First-principles data

PBE0-D3(BJ)/SMD//B3LYP-D4 with 12 explicit outer waters run on dissociation step [Sr(H₃SiO₄)(H₂O)₆]⁺ = [Sr(H₃SiO₄)(OH)(H₂O)₅] + H⁺ (aqueous), ligand, in any protonation state: silicate (remark: the same calculation in ωB97M-V/SMD missed its lab check; the method's mean absolute error on like measurements is 2.2 log units) finished: pKa (25 °C) = 10.8
PBEsol ΔSCF on r2SCAN+rVV10 geometries run on bare (100) face of TiN, surface Ti atom (bonded to 5 N, and to N of the adsorbate; 0.1 Å above the adsorbate-free surface's top heavy atom; one of 4 alike) beside the adsorbed product of the step Hf(NMe2)3* → Hf(NMe2)2* + NMe2* (earlier: Hf(NMe2)4 dissociates at its bond to NMe2), adsorbed at an areal density of 0.86/nm² (remark: its lab check passed, but had no case like this; the program warned about the relaxation's electronic state; its calibration, in a metal, may not carry over; the product may have lower forms) finished: Ti 2p3/2 core-level binding energy relative to EF (calibrated against one experimental peak) = 454.85 eV
r2SCAN+rVV10//rev-vdW-DF2 run on SiH2I2 adsorbed on Co/Si-terminated CoSi(100) precovered with 20.5 Co per nm², 1.17 nm² cell (remark: the same calculation in rev-vdW-DF2 missed its lab check on clean surfaces; the energy of spin polarization is rev-vdW-DF2's; an adsorbed state may be short-lived; it may split as it lands; the slab's lower magnetic state isn't used) finished: binding energy to the surface (negative if bound) = -1.82 eV
r2SCAN run on a-In–Ga–Zn–O with cation ratio In:Ga:Zn = 1:1:4, Zn atom (bonded to 5 O; to 4 O without the defect; 2.53 Å from the defect) at interstitial H (charge +1; as a hydroxyl; nearest metals Zn at 2.4 Å, Zn at 2.4 Å, Zn at 2.5 Å, Zn at 2.7 Å and In at 2.7 Å) (remark: not checked against measurements; a learned potential made the glass; without the cell's charged background, about 0.2 eV higher per unit of positive charge; with the core hole its sign may differ) finished: Zn 1s XPS binding energy shift (initial-state approximation) referenced to the mean of all Zn sites in the defect-free film = 0.01 eV, defect-induced initial-state shift in the Zn 1s binding energy of the same atom = 0.00 eV
G0W0@ωB97X-D3(BJ)//ωB97X-D3(BJ) run on gaseous SeMe(OtBu), name: (tert-butoxo)(methyl)selenium finished: BE of occupied level 7 (levels counted from the highest, degeneracies grouped) = 13.3 eV, BE of occupied level 8 (levels counted from the highest, degeneracies grouped) = 14.1 eV, BE of occupied level 9 (levels counted from the highest, degeneracies grouped) = 14.8 eV, BE of occupied level 10 (levels counted from the highest, degeneracies grouped) = 15.5 eV, BE of occupied level 11 (levels counted from the highest, degeneracies grouped) = 16.0 eV, BE of occupied level 12 (levels counted from the highest, degeneracies grouped) = 18.0 eV
CCSD(T)//ωB97X-D3(BJ) run on gas-phase protolysis B(CH3)3 + CH3C(O)OH → B(CH3)2(OC(CH3)(O)) + CH4 (remark: the same calculation in ωB97M-V missed its lab check on activation energies) finished: ΔH‡ (298 K, singlet path, vs. separated reactants) = 28.8 kJ/mol
rev-vdW-DF2 run on N₂H₄* dissociation to NH₂NH* and H* on Ir(211) with 1.6 preadsorbed methylcyclopentadienyl groups per nm², cell cross-section 1.82 nm^2 (remark: this method missed its lab check on clean surfaces' barriers; the clean surface's cell may differ in width) finished: transition-state energy relative to that on the clean surface, both referenced to the gas phase = 0.33 eV
LAK with a full core hole on r2SCAN geometries run on amorphous Ga-Zn-O with Ga:Zn = 5:1, O atom (neighbours Ga at 1.84 Å (which has 4 O), Ga at 1.93 Å (5 O), Zn at 1.97 Å (4 O)), defect-free, melt-quenched sample 4, broadened by 1 eV, energy scale aligned to the experimental peak of ZnO (remark: such values missed their lab check; a learned potential made the glass) finished: oxygen K-edge XAS onset (0.25 Mb cross-section threshold) = 532.52 eV, O K-edge absorption centroid position in the 528–548 eV window = 538.63 eV, O K-edge XAS peak position (1st of 5 peaks) = 534.1 eV, absorption peak position E_peak at the O K edge (peak 2 of 5) = 535.7 eV, O K-edge XANES peak position (peak 3 of 5) = 538.5 eV, E_peak (O K-edge XAS, peak 4 of 5) = 541.4 eV
rev-vdW-DF2 run on W on Hf's site beside a vacancy of S in free-standing monolayer 1T-HfS2 (remark: such values missed their lab check) finished: trap level Et − Ev (2+/+) = 0.30 eV, trap depth Ec − Et (2+/+) = 0.93 eV, vacuum-referenced (+2/+1) charge transition level = -6.22 eV, trap level Et − Ev (+/0) = 0.85 eV, trap depth Ec − Et (+/0) = 0.37 eV, vacuum-referenced (+1/0) charge transition level = -5.67 eV
r2SCAN run on low-density a-InGaZnO₄ (ρ = 5.53 g/cm³), O atom (neighbours Ga at 1.85 Å (which has 5 O), In at 2.10 Å (4 O), In at 2.11 Å (5 O); 2.75 Å from the defect) at an O vacancy holding one H (charge 0; as H on metal; the missing O was bonded to 2 In and 1 Ga; nearest metals In at 1.7 Å, In at 2.1 Å, Ga at 2.9 Å, Zn at 3.0 Å and Ga at 3.1 Å) (remark: not checked against measurements; a learned potential made the glass; it may ionize in a larger cell; this form is never the stable one in HSE06) finished: ¹⁷O isotropic hyperfine coupling constant = -49.0 MHz, principal ¹⁷O hyperfine coupling constant of smallest magnitude = -38.4 MHz, ¹⁷O hyperfine tensor eigenvalue of second-largest magnitude = -38.5 MHz, principal value of A(¹⁷O) with the largest magnitude = -70.2 MHz
PBE0-D3(BJ) on r2SCAN+rVV10 geometries run on amorphous silicon oxycarbide with 9% C and no H (modelled as Si42C10O64), reaction Si-C + HBr → Si-Br + H-C of one molecule with one Si-C bond, mean over 2 typical bonds (remark: barely checked against measurements; the glass is a bond-switching model; probably about 0.2 eV too low, to judge by coupled cluster on molecules; the molecule may have easier ways to react; the search may have missed a lower form; at some sites a higher saddle may lie on the way) finished: energy of the transition state with respect to the separated reactants (free molecule and glass) = 2.78 eV, energy barrier relative to the most stable pre-reaction complex at the bond = 3.26 eV
r2SCAN+rVV10 run on α-cristobalite SiO2(101) with 4.9 single silanols per nm², band of the O-H stretch of weakly hydrogen-bonded OH bonded to Si (one mode per cell) at the reacting site before the step Si-O-H* + HfCl4 → Si-O-HfCl3* + HCl (earlier: SiCl4 binds at O-H and loses Cl as HCl, then H2O replaces the grafted group's Cl with OH, releasing HCl (three times)), 1.6 nm² cell (remark: not checked against measurements) finished: IR intensity per cell with the field normal to the surface = 3.3 km/mol
PBE0-D3(BJ)//ωB97X-D3(BJ) run on gas-phase dissociative electron attachment e⁻ + ZrPh(OMe)3 → Zr(OMe)3 + Ph⁻ (remark: not checked against measurements) finished: thermochemical threshold Eth(0 K) = 2.48 eV
ωB97M-V//ωB97X-D3(BJ) run on the gas-phase protolysis Ta(OH)2Cl3 + H2O → Ta(OH)3Cl2 + HCl (remark: this method missed its lab check on transition metals' reaction enthalpies) finished: enthalpy of reaction at 298 K = -4.0 kJ/mol, Gibbs free energy of the products relative to the reactants at 100 °C and 1 bar = -2.2 kJ/mol, Gibbs free energy of the products relative to the reactants at 200 °C and 1 bar = -2.1 kJ/mol, Gibbs free energy of the products relative to the reactants at 300 °C and 1 bar = -2.2 kJ/mol, Gibbs free energy of the products relative to the reactants at 400 °C and 1 bar = -2.4 kJ/mol
r2SCAN ΔSCF run on beta-gallium sesquioxide, S–S defect pair (S_O–S_O), charge +2, on the O site with 3 Ga at 1.84 to 1.94 Å, atom: S with 1 S at 2.06 Å and 3 Ga at 2.27 to 2.60 Å, part of the defect (remark: such values missed their lab check, which had only other elements) finished: S 2p core-level binding energy shift relative to substitutional S on the O site in charge state 0 = 2.47 eV, initial-state term of ΔEB(S 2p) (reference: S on the O site, defect charge 0) = 2.57 eV, final-state contribution to the S 2p core-level shift relative to S on the O site in charge state 0 = -0.10 eV
PBEsol (partly with r2SCAN force constants) + T-matrix and Boltzmann transport run on diamond cubic elemental silicon, substitutional Sr, +1 charge state, 1 unpaired spin, Sr displaced from the lattice site on relaxation, without phonon-carrier scattering (remark: the same calculation in r2SCAN missed its lab check on dopants that give free carriers; leaves out scattering by the defect's spin or reorientation; rough, as its spin state depends on the k-points; rough, as an atom is too loosely held to be harmonic; rough, as it relaxed to another structure than r2SCAN's; that move may be an artifact of one k-point; sensitive to a small gap between the defect's levels) finished: threshold defect concentration (10% decrease in lattice thermal conductivity κ_lat, 300 K) = 4.6e+17 cm⁻³, threshold defect concentration (50% decrease in lattice thermal conductivity κ_lat, 300 K) = 1.5e+19 cm⁻³